First-principles data

Task: estimate the PBEsol ΔSCF on r2SCAN+rVV10 geometries result for a surface O atom (bonded to H and Si, and to Hf of the adsorbate; level with the adsorbate-free surface's top heavy atom) beside the adsorbed product of the step Hf-O-H* + Zr(NMe2)4 → Hf-O-Zr(NMe2)3* + HNMe2 (earlier: HfCl4 binds at O-H and loses Cl as HCl, then H2O replaces the grafted group's Cl with OH, releasing HCl (three times)) on α-cristobalite SiO2(101) surface with 4.9 single silanol groups per nm² (coverage 0.61 per nm²) (remark: its lab check passed, but had no case like this; the product may have lower forms).
Answer: O 1s binding energy (referenced to the vacuum level of the adsorbate-free surface, calibrated to one measured line) 539.31 eV and EB(O 1s) − EB(substrate O 1s) 1.37 eV